Computed values

r2SCAN meta-GGA run on Rh (Fm-3m), Se_Rh at the (111) intrinsic stacking fault finished: Q_Bader(Se), site nearest the fault plane = -0.11 e, dNN(Se), site closest to fault plane = 2.674 Å, net atomic charge of Se from Bader analysis, far from the fault = -0.11 e, Se nearest-neighbour distance far from the fault plane = 2.706 Å, relaxation volume far from the fault = 2.6 Å³
r2SCAN meta-GGA run on Ag (Fm-3m), Se_Ag at the unstable stacking fault along the 1/6[11-2] slip path on (111) finished: Q_Bader(Se), site nearest the fault plane = -0.52 e, dNN(Se), site closest to fault plane = 2.858 Å, net atomic charge of Se from Bader analysis, far from the fault = -0.51 e, Se nearest-neighbour distance far from the fault plane = 2.939 Å, relaxation volume far from the fault = 5.2 Å³
r2SCAN meta-GGA run on 2H-WSe2, defect pair of a vacancy on the Se sublattice and a Cl dopant on a Se site, 2H polytype, at the measured lattice, charge -1, atom: Se with 3 W at 2.53 to 2.60 Å and 1 Cl at 3.20 Å, 3.2 Å from the defect finished: ground-state q_Bader(Se) = -0.57 e, Δq_Bader(Se) relative to the pristine bulk = -0.03 e
r2SCAN (VASP) run on GaAs (F-43m), Se_As at the (111) intrinsic stacking fault, q = +1 finished: Q_Bader(Se), site nearest the fault plane = -0.8 e, distance from Se on the site closest to the fault plane to its nearest Ga neighbor = 2.568 Å, off-center displacement of Se at the site closest to the fault plane = 0.00 Å, net atomic charge of Se from Bader analysis, far from the fault = -0.7 e, shortest nearest-neighbour distance d(Se–Ga) at a site remote from the fault = 2.566 Å, off-center displacement of Se far from the fault = 0.00 Å